Q: What does RPBE on r²SCAN geometries give for a substitutional Ca impurity at the W site in cubic WN in Pm-3m (remark: not checked against measurements)?
A: The heat of solution of calcium (references: bulk Ca and bulk W) is 2.57 eV.

Q: What does r²SCAN give for interstitial B at the Si core of the basal 90° Shockley partial in SiC in P63mc (4H polytype, Burgers vector 1/3⟨1-100⟩, line along ⟨11-20⟩, glide plane (0001), core structure: glide set, with the single-period reconstruction, one defect per 12.3 Å of line) (remark: this method missed its lab check in Si)?
A: The defect–dislocation binding energy for q = +1, positive for attraction is 3.12 eV, the defect–dislocation binding energy for q = 0, positive for attraction is 4.45 eV and the defect–dislocation binding energy for q = -1, positive for attraction is 4.70 eV.

Q: What does HISS give for near-interface C_O plus H in an a-Al<sub>2</sub>O<sub>3</sub>/a-InGaZnO<sub>4</sub> stack (within non-crystalline InGaZnO<sub>4</sub>, 1.2 Å from interface no. 1) (remark: one site in one model; includes a wider rearrangement of the stack; its depth differs with its charge; not checked against measurements)?
A: The H binding energy at fixed charge state q = 0 (free-atom reference, positive = bound) is 1.80 eV.

Task: estimate the result of a collision-limit estimate on CCSD(T)//PBE0-D3(BJ) for the gas-phase reaction SnCl3(OAc) → SnCl3 + OAc (remark: not checked against measurements; the program warned about an electronic state).
Answer: log10 of an upper bound on the high-pressure rate constant in s⁻¹ at 200 °C -20.5, log10 of an upper bound on the high-pressure rate constant in s⁻¹ at 300 °C -13.5 and log10 of an upper bound on the high-pressure rate constant in s⁻¹ at 400 °C -8.6

Task: estimate the HSE06 result for a Ga vacancy near the Si<sub>3</sub>N<sub>4</sub> interface on both polar faces of Al<sub>0.25</sub>Ga<sub>0.75</sub>N (3.2 Å into the Al0.25Ga0.75N from interface 1, the metal face, (0001), of Al0.25Ga0.75N against Si3N4, at a site bonded to 4 N, Fermi level at the VBM of Al0.25Ga0.75N, against α-Ga) (remark: one site in one model; a hybrid's energy for a metal is a doubtful reference; not checked against measurements).
Answer: E<sub>form</sub>(q = 0) 7.36 eV, E<sub>form</sub>(q = -1) 8.97 eV, E<sub>form</sub>(q = -2) 10.88 eV and E<sub>form</sub>(q = -3) 13.26 eV

Q: What does DD-PBE0 give for H interstitial in 3:1:2 (In:Hf:Zn) amorphous In-Hf-Zn oxide (remark: a learned potential made the glass; not checked against measurements)?
A: The standard deviation over sites of the lowest single-hop barrier for proton transfer to another O, charge +1 is 0.24 eV.

Q: What does rev-vdW-DF2 give for the formation of RhF<sub>5</sub>* and F* from RhF<sub>6</sub>* on the Al/Rh-terminated RhAl(110) slab at an initial coverage of 15.8 Rh* per nm² (slab cell with a surface area of 1.01 nm²) (remark: the surface itself rearranges)?
A: The length of the breaking Rh-F bond in the transition state is 2.33 Å, the abs(ν<sub>imag</sub>) at the TS, rigid slab is 59 cm-1, the net Bader charge on the adsorbate in the activated complex is -1.68 e and the zero-point energy correction to the forward activation energy is -0.04 eV.

Task: estimate the one-shot HSE06 on r²SCAN+rVV10 orbitals and geometries result for an isolated slab with 6 metal-atom layers built from bulk P21/c Hf<sub>0.5</sub>Zr<sub>0.5</sub>O<sub>2</sub> in the (111) orientation (Hf and Zr in alternate planes, bare, doped with 1 Ti for Hf per 49 Å² cell, dopants in the middle layers) (remark: not checked against measurements).
Answer: E<sub>sol</sub> vs. TiO<sub>2</sub> (rutile, consumed) and HfO<sub>2</sub> (monoclinic, released) 0.387 eV per Ti

Q: What does r²SCAN with HSE06 band edges give for a substitutional Ce impurity at the Li site in ferroelectric LiTaO<sub>3</sub> (remark: such peaks were too low in GaN; not checked against measurements)?
A: The luminescence peak if a centre of charge +2 captures a hole radiatively is 2.27 eV.

Q: What does HSE06 on r²SCAN geometries give for an O atom (bonded to 1 In, 1 Ga and 2 Zn; 2.94 Å from the defect) at interstitial H (charge +1; as a hydroxyl; nearest metals Zn at 2.4 Å, Zn at 2.4 Å, In at 2.6 Å, Ga at 2.7 Å and In at 2.9 Å) in amorphous mixed oxide of indium, gallium and zinc in the atomic proportions 5:1:6 (remark: such values missed their lab check; a learned potential made the glass; the sign means little, as η is near 1)?
A: The ¹⁷O quadrupole coupling constant (C_Q) is 1.70 MHz.

Q: What does r²SCAN give for a substitutional Se impurity at the O site in β-Ga<sub>2</sub>O<sub>3</sub> (+2 charge state, on the oxygen site with 3 gallium neighbors between 1.84 and 1.94 Å) (remark: such values missed their lab check)?
A: The initial-state O 1s core-level binding-energy shift relative to the perfect crystal (single atom 3.1 Å from the defect center, lower value of the 2 inequivalent sites at that distance) is 0.71 eV, the initial-state O 1s core-level shift (CLS, binding-energy scale) from pristine bulk for one atom in the shell 3.1 Å from the defect center, higher in value of the shell's 2 site classes is 0.94 eV, the initial-state ΔBE(O 1s) vs. defect-free crystal (single atom at r = 3.2 Å from defect center) is 0.80 eV and the initial-state ΔBE(O 1s) vs. defect-free crystal (single atom at r = 4.4 Å from defect center) is 1.00 eV.

Task: estimate the r²SCAN result for the 11 non-hydroxyl O atoms (those within 4 Å of the defect) at interstitial H (charge +1; as a hydroxyl; nearest metals Zn at 2.2 Å, Zn at 2.5 Å, Ga at 2.7 Å, Zn at 2.7 Å and Ga at 2.8 Å) in non-crystalline Ga-Zn oxide of metal composition Ga:Zn = 1:1 (remark: not checked against measurements; a learned potential made the glass; includes a lasting rearrangement of the glass; without the cell's charged background, about 0.2 eV higher per unit of positive charge).
Answer: average initial-state O 1s BE shift vs. the same atoms in the defect-free cell 0.08 eV

Task: estimate the r²SCAN+rVV10 result for the band of the skeletal bend at Mo bonded to three N and Si (mixed with the motion of the slab's own bonds; the lower in wavenumber of 2 such; one mode per cell) at the reacting site after the step Si-H* + Mo(NtBu)2(NMe2)2 → Si-Mo(NtBu)2(NMe2)* + HNMe2 on H–Si(100)(2×1) with one Si–H bond per dimer atom (1.2 nm² per periodic cell) (remark: the product may have lower forms; less sure, as it couples to atoms that were held).
Answer: ω<sub>harm</sub> 317 cm-1 and harmonic frequency of the deuterated isotopologue (D replacing H) 284 cm-1

Task: estimate the harmonic transition-state theory on optB88-vdW//rev-vdW-DF2 result for the reaction Ni(Me-amd)* + H* → Ni* + HMe-amd* on Al-terminated Ni2Al3(10-11) (HMe-amd: N,N'-dimethylacetamidine, Me-amd: N,N'-dimethylacetamidinate) (remark: the same calculation in rev-vdW-DF2 missed its lab check on barriers).
Answer: log10 of the forward rate constant in site⁻¹ s⁻¹ at 200 °C and unit coverages -5.7, log10 of the forward rate constant in site⁻¹ s⁻¹ at 300 °C and unit coverages -2.6, log10 of the forward rate constant in site⁻¹ s⁻¹ at 400 °C and unit coverages -0.5 and log10 of the site-normalized backward rate constant in s⁻¹ at unit coverages, 300 °C 3.0

Task: estimate the optB88-vdW//rev-vdW-DF2 result for MoBr4 adsorbed on Mo(110) precovered with 10.7 Si per nm² (1.12 nm² cell) (remark: the same calculation in rev-vdW-DF2 missed its lab check on clean surfaces; an adsorbed state may be short-lived; it may split as it lands; the clean surface was searched harder than the layer).
Answer: adsorption energy relative to that on the clean surface (positive = destabilized) 3.78 eV

Q: What does LDA give for polar orthorhombic (Pca21) ZrO2 with Sc on 3.12% of the cation sites and H on 1.56% of the anion sites (stress-free, one quasi-random Zr31ScO63H cell, uniform polarization reversal with the polar and spacer layers swapping roles) (remark: not checked against measurements)?
A: The energy of the polarization-reversed state with respect to the starting state, for a fixed dopant arrangement is 10.1 meV per formula unit and the P<sub>s</sub> = ΔP/2 along the c axis is 55.7 μC/cm².

Q: What does r²SCAN give for cubic BAs in F-43m (under uniaxial tension along [221], all other stress components relaxed)?
A: The true stress σ at a tensile strain of 15% is 29.0 GPa, the true stress σ at a tensile strain of 17.5% is 28.6 GPa and the true stress σ at a tensile strain of 20% is 24.1 GPa.

Q: What does LAK on r²SCAN geometries give for ZnO (hexagonal, P63mc) with 6.25% Pb occupancy on the Zn site (2.6×10²¹ cm⁻³) (neutral dopants arranged periodically, fixed undoped r2SCAN cell, without spin-orbit interaction) (remark: not checked against measurements)?
A: The mean position of the Pb p level within the conduction band, referenced to E<sub>v</sub> is 4.82 eV, the bottom of the Pb p level in the conduction band (above the valence band edge) is 4.64 eV, the upper edge of the Pb p band in the conduction band, relative to the VBM is 5.09 eV, the filling of the Pb p level in the conduction band is 0.0 % and the share on Pb of the Pb p level in the conduction band is 35 %.

Task: estimate the one-shot HSE06 on r²SCAN+rVV10 orbitals and geometries result for a free-standing rutile (P42/mnm) GeO<sub>2</sub>(110) slab with 8 cation layers (clean slab) (remark: this method missed its lab check; the k-mesh can miss a band edge).
Answer: ionization energy (IE) from the bulk VBM to the mean vacuum level of the two faces 9.37 eV

Q: What does r²SCAN+rVV10 give for the etch step (*Ge)GeF3 + HCl(g) → *GeH + GeClF3(g) (HCl breaking the last Ge-Ge back bond; once the site has reacted with 2 F2) on Ge(100)(2×1) with two F atoms per dimer (one on each Ge) (A<sub>cell</sub> = 1.28 nm²) (remark: other bonds change too)?
A: The zero-point energy correction to the barrier relative to the adsorbed reactant is -0.09 eV and the transition-state ZPVE relative to that of the separated reactants is -0.04 eV.

Q: What does rev-vdW-DF2 give for (CH3)3CNH2 adsorbed on Ir(111) precovered with 1.9 hfac per nm² (1.61 nm² cell, hfac: hexafluoroacetylacetonate)?
A: The adsorbate net charge from Bader charge analysis is 0.36 e, the change in surface work function after adsorption is -0.63 eV and the highest adsorbate normal-mode frequency (harmonic approximation) is 3326 cm-1.

Q: What does r²SCAN give for vacancy-mediated Fe diffusion in hexagonal VN in P-6m2 (at a N lattice site with a paired N vacancy, rich limits bounded by the pure elements or by spontaneously forming vacancies, no competing compounds included) (remark: this method missed its lab check; an upper bound; diffusion in real samples may be far faster)?
A: The E<sub>a</sub> for diffusion, equilibrium c<sub>v</sub>, V-rich is 3.08 eV and the E<sub>a</sub> for diffusion, equilibrium c<sub>v</sub>, N-rich is 5.79 eV.

Task: estimate the rev-vdW-DF2 result for an ordered monolayer of the amine C4H11N (R-NH2 → RNH2*, R = butyl) on adsorbate-free β-phase Mo<sub>2</sub>N(001) (Γ = 5.54 molecules nm⁻², 1/cell) (remark: not checked against measurements; r2SCAN+rVV10's magnetism here may be an artefact).
Answer: work function of the unfunctionalized surface 4.14 eV

Task: estimate the HSE06-D3//r²SCAN+rVV10 result for aniline adsorbed on AlN(10-10), with one F on each top Al and one H on each top N (undissociated, 1.08 molecules/nm²) (remark: not checked against measurements).
Answer: energy of adsorption, negative when adsorption is favorable -0.92 eV

Task: estimate the ωB97M-V//ωB97X-D3(BJ) result for the gas-phase dissociative ionization e⁻ + AsMe2(OtBu) → AsMe2⁺ + OtBu + 2 e⁻ (remark: not checked against measurements).
Answer: thermodynamic energy threshold E<sub>thr</sub> at 0 K 10.88 eV

Q: What does r²SCAN-D4//ωB97X-D3(BJ) give for the reactant-side complex in the gas-phase protolytic ligand exchange WBr5 + (CH3)3CNH2 → W((CH3)3CNH)Br4 + HBr (doublet) (remark: not checked against measurements; strong spin-orbit coupling is left out)?
A: The ΔH_298 with respect to the isolated reactants is -110.7 kJ mol⁻¹.

Q: What does RPBE//rev-vdW-DF2 give for the reaction C6H6* → cyclo[CCHCHCHCHCH]* + H* on Si/Ti-terminated C54-TiSi2(131) (axes a < b < c) (remark: not checked against measurements)?
A: The ΔE<sub>rxn</sub> (species adsorbed separately) is 0.29 eV.

Q: What does ωB97M-V/C-PCM//B3LYP-D4 give for the reaction Si(SiH<sub>3</sub>)(OH)<sub>2</sub>-SiH<sub>3</sub> + HF (Si-Si cleavage, aqueous, Si cluster model) (no explicit water beyond the model, etchant concentration 1 mol·L⁻¹, direct mechanism, no adduct formed) (remark: this method missed its lab check)?
A: The Gibbs free energy of the reactant complex relative to the separated reactants at 25 °C is 4.5 kJ mol⁻¹, the G<sub>rel</sub>(TS) referenced to separated reactants, Si-F bond making, Si-Si bond breaking plus H transfer, 25 °C is 154.5 kJ mol⁻¹ and the Gibbs free energy of the product complex relative to the separated reactants at 25 °C is -136.0 kJ mol⁻¹.

Task: estimate the DD-r²SCAN result for the C-Y pair (C<sub>O</sub>–Y<sub>Hf</sub>) in orthorhombic HfO<sub>2</sub> in Pca2<sub>1</sub> (energetically preferred configuration in each charge state) (remark: not checked against measurements).
Answer: relaxation volume (charge state -1, electron reservoir at the VBM) 10.8 Å3, relaxation volume for q = -1, E<sub>F</sub> at the CBM 9.0 Å3, sensitivity of the defect formation energy to biaxial tensile strain in the (001) plane, charge state -1, electron chemical potential at the VBM -106 meV/% and dE_f/dε (uniaxial stress ∥ [100], tensile ε > 0, q = -1, E<sub>F</sub> = E<sub>VBM</sub>) -70 meV/%

Q: What does r²SCAN ΔSCF on HSE06 geometries give for a Si atom (bonded to 4 O at 1.58 to 1.65 Å; 3.3 Å from the defect's centre; 0.7 Å into the amorphous SiO2 from the interface) at interstitial H (charge -1; 0.5 Å into the amorphous SiO2 from the interface) in a stack of a-Hf<sub>0.5</sub>Zr<sub>0.5</sub>O<sub>2</sub>/a-SiO<sub>2</sub> stack (remark: atoms' shifts narrowly missed their lab check; one small model of the interface; includes a wider rearrangement of the stack; the frozen core made Si's shifts 12% too large in test molecules)?
A: The ΔBE (Si 2p, same atom, with defect minus without) is 0.38 eV.

Q: What does HSE06 ΔSCF on r²SCAN geometries give for a Zn atom (with a share of the trapped electrons; neighbours O at 2.00, 2.06 and 2.16 Å; nearest metal Ga at 2.45 Å; 2.4 Å from the defect) at an O vacancy holding one H (charge -1; as H on metal; the missing O was bonded to 2 In and 2 Zn; nearest metals In at 2.2 Å, In at 2.3 Å, Zn at 2.4 Å, Ga at 2.9 Å and Zn at 3.0 Å) in amorphous mixed oxide of indium, gallium and zinc in the atomic proportions 2:1:3 (remark: not checked against measurements; a learned potential made the glass; it may ionize in a larger cell; metals trap two of the electrons, and in HSE06 such forms are almost never as stable as charge +1; without the cell's charged background, about 0.2 eV higher per unit of positive charge)?
A: The Zn 2p BE shift vs. mean Zn BE of the defect-free film is -0.06 eV.

Task: estimate the r²SCAN result for H interstitial in 3:1:2 (In:Sn:Zn) amorphous In-Sn-Zn oxide (mean over O sites whose first shell is 3 In + 1 Sn) (remark: a learned potential made the glass; not checked against measurements).
Answer: energy relative to the average O site, charge +1 0.29 eV